{"compound": "Cs3KTe2", "space_group": "P-4m2, #115", "method": "PET-OMAD-S (machine-learned potential)", "bulk modulus K [GPa]": 11}
{"compound": "La2AgAu3Si4", "space_group": "C222, #21", "method": "GGA-PBEsol", "bulk modulus K [GPa]": 119}
{"compound": "ScRhCuSi", "space_group": "F-43m", "method": "HSE06 hybrid DFT", "bulk modulus K [GPa]": 158}
{"compound": "Li2BiSbO4", "space_group": "P2/m, #10", "method": "GGA-PBEsol", "bulk modulus K [GPa]": 76}
{"compound": "Pd4ZnCuAl2", "space_group": "Cmmm", "method": "HISS", "bulk modulus K [GPa]": 164}
{"compound": "CsAlTe2", "space_group": "C2/c", "method": "GGA-PBEsol", "bulk modulus K [GPa]": 12}
{"compound": "Ta7Cr", "space_group": "Cmmm, #65", "method": "HSE06 hybrid DFT", "bulk modulus K [GPa]": 204}
{"compound": "Zn2SCl2", "space_group": "P-3m1", "method": "rVV10", "bulk modulus K [GPa]": 38}
{"compound": "NbMn4In", "space_group": "F-43m, #216", "method": "HSE12s", "bulk modulus K [GPa]": 74}
{"compound": "Ti3VCN3", "space_group": "P4mm, #99", "method": "PET-MAD-S 1.6 (machine-learned potential)", "bulk modulus K [GPa]": 256}
{"compound": "CaZnGe", "space_group": "P4/nmm", "method": "PET-MAD-S 1.6 (machine-learned potential)", "bulk modulus K [GPa]": 56}
{"compound": "Mo2In3Sb", "space_group": "Fmm2, #42", "method": "PET-OMat-S (machine-learned potential)", "bulk modulus K [GPa]": 81}
{"compound": "cubic perovskite CsMgCl3", "method": "B3PW91", "bulk modulus K [GPa]": 32}
{"compound": "Ti2Ta2C3", "space_group": "C2/m, #12", "method": "GGA-PBEsol", "bulk modulus K [GPa]": 236}
{"compound": "ZnCd2Al3Bi3Se3", "space_group": "Cm, #8", "method": "GGA-PBEsol", "bulk modulus K [GPa]": 47}
{"compound": "ScPdAs", "space_group": "F-43m, #216", "method": "DFT-LDA", "bulk modulus K [GPa]": 130}